Simulation summary

Ti3Pt3Ge2Si (I-4m2), (100) surface, 6.3 Å film; PET-OMat-S+D3(BJ) (machine-learned potential); surface formation energy: 2.5 J/m^2
C40 NbSi2, (0001)-oriented surface, 8.8 Å film; LDA (remark: doubtful: it includes the strain energy of another functional's geometry); surface formation energy: 2.6 J/m^2
Y2AlSi2 (Immm), (100) surface, 10.2 Å film; PET-OMAD-S (machine-learned potential); surface formation energy: 1.4 J/m^2
InGaTe2 (R-3m), (11-20) surface, 6.3 Å film; r2SCAN+SOC (remark: doubtful: it includes the strain energy of another functional's geometry); surface formation energy: 0.3 J/m^2